Task: estimate the DFT (r2SCAN) result for LaAl12O19 [P6_3mc].
Answer: principal component of the electric field gradient at the lanthanum site -5.93 ×10²¹ V/m², EFG asymmetry parameter η at the La site 0.08, La quadrupolar coupling constant CQ (absolute value) 29.5 MHz and max. NQR freq. (La) 6.33 MHz

Task: estimate the DFT (r2SCAN) result for Sm3Co11B4 [P6/mmm].
Answer: principal component of the electric field gradient at the boron site -0.19 ×10²¹ V/m², EFG asymmetry parameter η at the B site 0.00, B quadrupolar coupling constant CQ (absolute value) 0.190 MHz and max. NQR freq. (B) 0.095 MHz

Task: estimate the DFT (r2SCAN) result for AgPdO(PO4) [P-1].
Answer: principal component of the electric field gradient at the silver site -6.21 ×10²¹ V/m², EFG asymmetry parameter η at the Ag site 0.91, principal component of the electric field gradient at the phosphorus site -1.76 ×10²¹ V/m² and EFG asymmetry parameter η at the P site 0.29

Task: estimate the r2SCAN+U result for BaCoO3 [Cmcm].
Answer: principal component of the electric field gradient at the barium site 9.18 ×10²¹ V/m², EFG asymmetry parameter η at the Ba site 0.96, Ba quadrupolar coupling constant CQ (absolute value) 52.4 MHz, max. NQR freq. (Ba) 30.0 MHz, principal component of the electric field gradient at the cobalt site 8.86 ×10²¹ V/m² and EFG asymmetry parameter η at the Co site 0.12

Task: estimate the r2SCAN+U+rVV10 result for CsAgMn2Cl6 [C2/c].
Answer: principal component of the electric field gradient at the cesium site -2.75 ×10²¹ V/m², EFG asymmetry parameter η at the Cs site 0.83, Cs quadrupolar coupling constant CQ (absolute value) 0.228 MHz, max. NQR freq. (Cs) 0.045 MHz, principal component of the electric field gradient at the silver site -6.70 ×10²¹ V/m² and EFG asymmetry parameter η at the Ag site 0.35

Q: What does DFT (r2SCAN) give for Pd9AlSn2 [P4/mmm]?
A: The principal component of the electric field gradient at the aluminum site is -0.07 ×10²¹ V/m², the EFG asymmetry parameter η at the Al site is 0.00, the Al quadrupolar coupling constant CQ (absolute value) is 0.245 MHz, the max. NQR freq. (Al) is 0.073 MHz, the principal component of the electric field gradient at the tin site is 0.78 ×10²¹ V/m² and the EFG asymmetry parameter η at the Sn site is 0.00.

Task: estimate the DFT (r2SCAN) result for Fe2Ni9Al [P4/mmm].
Answer: principal component of the electric field gradient at the iron site 0.34 ×10²¹ V/m², EFG asymmetry parameter η at the Fe site 0.00, principal component of the electric field gradient at the aluminum site -0.05 ×10²¹ V/m², EFG asymmetry parameter η at the Al site 0.00, Al quadrupolar coupling constant CQ (absolute value) 0.186 MHz and max. NQR freq. (Al) 0.056 MHz

Q: What does DFT (r2SCAN) give for FeNi5Cu2 [I4/mmm]?
A: The principal component of the electric field gradient at the iron site is -1.26 ×10²¹ V/m², the EFG asymmetry parameter η at the Fe site is 0.00, the principal component of the electric field gradient at the copper site is 0.41 ×10²¹ V/m², the EFG asymmetry parameter η at the Cu site is 0.00, the Cu quadrupolar coupling constant CQ (absolute value) is 2.16 MHz and the max. NQR freq. (Cu) is 1.08 MHz.

Q: What does DFT (r2SCAN) give for Mg2NiCuGa4 [Amm2]?
A: The principal component of the electric field gradient at the nickel site is 1.13 ×10²¹ V/m², the EFG asymmetry parameter η at the Ni site is 0.89, the Ni quadrupolar coupling constant CQ (absolute value) is 4.42 MHz, the max. NQR freq. (Ni) is 2.48 MHz, the principal component of the electric field gradient at the copper site is -1.20 ×10²¹ V/m² and the EFG asymmetry parameter η at the Cu site is 0.73.

Task: estimate the DFT (r2SCAN) result for Zn2PCl [I-42d].
Answer: principal component of the electric field gradient at the chlorine site 0.108 ×10²¹ V/m², EFG asymmetry parameter η at the Cl site 0.00, Cl quadrupolar coupling constant CQ (absolute value) 0.213 MHz and max. NQR freq. (Cl) 0.106 MHz

Q: What does r2SCAN+rVV10 give for C6H11NO2 [P2_1/c]?
A: The principal component of the electric field gradient at the nitrogen site is -6.66 ×10²¹ V/m², the EFG asymmetry parameter η at the N site is 0.23, the N quadrupolar coupling constant CQ (absolute value) is 3.29 MHz and the max. NQR freq. (N) is 2.65 MHz.

Task: estimate the DFT (r2SCAN) result for antiperovskite Fe3NiN.
Answer: principal component of the electric field gradient at the iron site -5.76 ×10²¹ V/m², EFG asymmetry parameter η at the Fe site 0.00, principal component of the electric field gradient at the nickel site 0.00 ×10²¹ V/m² and principal component of the electric field gradient at the nitrogen site 0.00 ×10²¹ V/m²

Task: estimate the DFT (r2SCAN) result for Ca2Zn3Ga5 [P-4m2].
Answer: principal component of the electric field gradient at the calcium site 1.24 ×10²¹ V/m², EFG asymmetry parameter η at the Ca site 0.46, Ca quadrupolar coupling constant CQ (absolute value) 1.23 MHz and max. NQR freq. (Ca) 0.257 MHz

Q: What does DFT (r2SCAN) give for Sc4CoZn [F-43m]?
A: The principal component of the electric field gradient at the cobalt site is 7.01 ×10²¹ V/m², the EFG asymmetry parameter η at the Co site is 0.02, the Co quadrupolar coupling constant CQ (absolute value) is 71.2 MHz, the max. NQR freq. (Co) is 15.2 MHz, the principal component of the electric field gradient at the zinc site is -0.39 ×10²¹ V/m² and the EFG asymmetry parameter η at the Zn site is 0.06.

Q: What does DFT (r2SCAN) give for Mg2Ag3Ga8 [C2/m]?
A: The principal component of the electric field gradient at the magnesium site is 1.63 ×10²¹ V/m², the EFG asymmetry parameter η at the Mg site is 0.45, the Mg quadrupolar coupling constant CQ (absolute value) is 7.84 MHz and the max. NQR freq. (Mg) is 2.27 MHz.

Task: estimate the DFT (r2SCAN) result for CrFeAl [I4mm].
Answer: principal component of the electric field gradient at the aluminum site -0.71 ×10²¹ V/m², EFG asymmetry parameter η at the Al site 0.14, Al quadrupolar coupling constant CQ (absolute value) 2.53 MHz and max. NQR freq. (Al) 0.756 MHz

Task: estimate the DFT (r2SCAN) result for Sr2CuZn4Ge3 [P-4m2].
Answer: principal component of the electric field gradient at the strontium site -2.71 ×10²¹ V/m², EFG asymmetry parameter η at the Sr site 0.72, Sr quadrupolar coupling constant CQ (absolute value) 20.0 MHz, max. NQR freq. (Sr) 3.19 MHz, principal component of the electric field gradient at the copper site -1.14 ×10²¹ V/m² and EFG asymmetry parameter η at the Cu site 0.00

Q: What does DFT (r2SCAN) give for MnFe2Ga3 [Cmmm]?
A: The principal component of the electric field gradient at the manganese site is 4.97 ×10²¹ V/m², the EFG asymmetry parameter η at the Mn site is 0.01, the Mn quadrupolar coupling constant CQ (absolute value) is 39.7 MHz, the max. NQR freq. (Mn) is 11.9 MHz, the principal component of the electric field gradient at the iron site is 2.16 ×10²¹ V/m² and the EFG asymmetry parameter η at the Fe site is 0.23.

Q: What does r2SCAN+U give for SrCe2O4 [Pnma]?
A: The principal component of the electric field gradient at the strontium site is 3.40 ×10²¹ V/m², the EFG asymmetry parameter η at the Sr site is 0.56, the Sr quadrupolar coupling constant CQ (absolute value) is 25.1 MHz and the max. NQR freq. (Sr) is 4.07 MHz.

Task: estimate the DFT (r2SCAN) result for Pu2H3Cl [P-3m1].
Answer: principal component of the electric field gradient at the chlorine site 1.18 ×10²¹ V/m², EFG asymmetry parameter η at the Cl site 0.00, Cl quadrupolar coupling constant CQ (absolute value) 2.34 MHz and max. NQR freq. (Cl) 1.17 MHz

Q: What does DFT (r2SCAN) give for BaCuZnSn2 [I-4m2]?
A: The principal component of the electric field gradient at the barium site is 2.28 ×10²¹ V/m², the EFG asymmetry parameter η at the Ba site is 0.00, the Ba quadrupolar coupling constant CQ (absolute value) is 13.0 MHz, the max. NQR freq. (Ba) is 6.49 MHz, the principal component of the electric field gradient at the copper site is -1.79 ×10²¹ V/m² and the EFG asymmetry parameter η at the Cu site is 0.00.

Q: What does DFT (r2SCAN) give for Sr2BiAmO6 [P2_1/c]?
A: The principal component of the electric field gradient at the strontium site is -5.45 ×10²¹ V/m², the EFG asymmetry parameter η at the Sr site is 0.37, the Sr quadrupolar coupling constant CQ (absolute value) is 40.2 MHz, the max. NQR freq. (Sr) is 6.62 MHz, the principal component of the electric field gradient at the bismuth site is 4.72 ×10²¹ V/m² and the EFG asymmetry parameter η at the Bi site is 0.67.

Q: What does DFT (r2SCAN) give for AgAl3As2Se2 [P-4m2]?
A: The principal component of the electric field gradient at the selenium site is -16.4 ×10²¹ V/m² and the EFG asymmetry parameter η at the Se site is 0.57.

Task: estimate the DFT (r2SCAN) result for Sc4Pd15In [P4/mmm].
Answer: principal component of the electric field gradient at the indium site 0.24 ×10²¹ V/m², EFG asymmetry parameter η at the In site 0.00, In quadrupolar coupling constant CQ (absolute value) 4.41 MHz and max. NQR freq. (In) 0.735 MHz